With r²SCAN+rVV10, we obtain for a (001)-oriented CrSI surface in Pmmn an IP of 5.86 eV.
Calculations on ordered Sn0.5Ge0.5O2 in P2/c with r²SCAN+rVV10 yield a mass density of 6.82 g/cm3, a formation energy ΔE_cp relative to the most competing phases of 31 meV per atom and a cohesive energy (E_coh) of 5.05 eV atom⁻¹.
With r²SCAN+rVV10, we obtain for RuO7N2 in P4bm a mean atomic volume of 12.3 Å^3/atom.
Calculations on ZrRu2O6 in Pnnm with DFT-r2SCAN yield an E_form of -1.96 eV atom⁻¹.
With DFT-r2SCAN, we obtain for a (1-10)-oriented GaFe5Zn5GeS16 surface in P1 (remark: may be polar) a surface energy per unit area of 0.51 J m-2.
Calculations on Cu5O4F in P1 with r²SCAN+rVV10 yield a magnetization M of 0.00 μB per atom.
With DFT-r2SCAN, we obtain for CoMnN in P4/mmm a mass density of 6.85 g/cm3, a formation energy ΔE_cp relative to the most competing phases of 145 meV per atom, a cohesive energy (E_coh) of 4.49 eV atom⁻¹ and a total density of states (TDOS) at E_F of 0.43 per eV per atom.
Calculations on CeThO4 in R-3m with DFT-r2SCAN yield a compression modulus of 194 GPa.
With DFT-r2SCAN, we obtain for CoWNb in Imma a mean atomic volume of 15.2 Å^3/atom.
With a learned potential, at 300 K with vibrations, on a structure that the potential relaxed and DFT didn't, we obtain for GaHf2Sb3 in P-4m2 a MLIP atomic volume at 300 K with phonon contributions of 22.00 Å^3/atom.
Calculations on BiMo2O7 in P-1 with r²SCAN+rVV10 yield a magnetization M of 0.00 μB per atom.
Calculations on a (121)-oriented Ti3BO surface in Pnma with DFT-PBEsol yield a workfunction of 3.13 eV.
Calculations on Mn2IrPd in P4/mmm with DFT-r2SCAN yield a compression modulus of 168 GPa.
With GW (G0W0 from HSE06), we obtain for ScGeSeF5 in Imma a calculated band gap E_g of 4.60 eV.
With DFT-r2SCAN, we obtain for BaGe2O4 in P212121 a mean atomic volume of 17.5 Å^3/atom.
Calculations on ScZn2LiS4 in P3m1 with derived from r²SCAN and from the RPA on formation and cohesion (on r²SCAN's orbitals) yield a volumetric heat of formation (RPA, exothermic positive) of 12.14 kJ/cm³.
Calculations on a (211)-oriented B2 ReTi surface with DFT-r2SCAN yield a surface energy per unit area of 3.10 J m-2.
With DFT-r2SCAN, we obtain for PdRh2Nb in R-3m a mean atomic volume of 14.8 Å^3/atom.
Calculations on NbSeF2 in Imma with r²SCAN+rVV10 yield a mean atomic volume of 19.3 Å^3/atom.
With r²SCAN+U+rVV10, we obtain for FeNb2O7 in P1 a maximum local moment m_max of 3.86 μB, a spontaneous magnetization of 0.00 T and a FM stabilisation energy against the most favourable competing order of -8 meV per magnetic atom.
With DFT-r2SCAN, we obtain for AlPtLa in P-6m2 a magnetization M of 0.00 μB per atom.
With DFT-r2SCAN, we obtain for Zn2Fe4Ba3As4P2 in I-4m2 an E_form of -0.71 eV atom⁻¹.
With derived from the RPA on the spins' coupling (on r²SCAN+U's orbitals), we obtain for Ni2Mo3Cl14 in C2/m a RPA energy of the ferromagnetic state relative to the most stable antiparallel order of 38 meV per magnetic atom.
With r²SCAN+rVV10, we obtain for HfInScS5 in I41md an E_form of -1.58 eV atom⁻¹.